Calculated properties

Al4Ga4As7Sb [Pm, #6] was studied in PBE+D4 (remark: doubtful: it includes the strain energy of another functional's geometry), where its formation energy equals -0.33 eV atom⁻¹.
Cu7InO4 [C2/m, #12] was studied in PBE, where its formation energy equals -0.39 eV atom⁻¹.
B2NP [P-6m2, #187] was studied in rev-vdW-DF2, where its formation energy equals 0.11 eV atom⁻¹.
CrTi6C4Zr [P-6m2, #187] was studied in PET-OMat-S (machine-learned potential), where its formation energy equals -0.56 eV atom⁻¹.
Li3Na3As2 [P3m1, #156] was studied in r2SCAN (remark: doubtful: it includes the strain energy of another functional's geometry), where its formation energy equals -0.63 eV atom⁻¹.
Within rev-vdW-DF2, SbBN2 [Pmmn, #59] is found to have a formation energy of 0.12 eV atom⁻¹.
Within PET-MAD-S 1.6 (machine-learned potential), CdSnHg2Te4 [Pmmm] is found to have a formation energy of -0.21 eV atom⁻¹.
Within r2SCAN, AgLiGeO3 [Pmm2, #25] (remark: doubtful: it includes the strain energy of another functional's geometry) is found to have a formation energy of -1.43 eV atom⁻¹.